a-InGaZnO₄ (cooling rate 270 K/ps), O atom (bonded to 2 In, 1 Ga and 1 Zn at 1.84 to 2.30 Å), defect-free, quenched sample 2 by r2SCAN with semicore states (remark: such values missed their lab check; a learned potential made the glass) -> ¹⁷O QCC (C_Q) -3.05 MHz